Computed values

At the r²SCAN level, Hf2TiCu3Ga3 (space group Amm2) shows a mean distance from Ti to its 15 nearest neighbours of 2.972 Å.

According to r²SCAN, ZrTi2Co2Si3 (space group Cmcm) has a mean distance from Ti to its 15 nearest neighbours of 2.905 Å.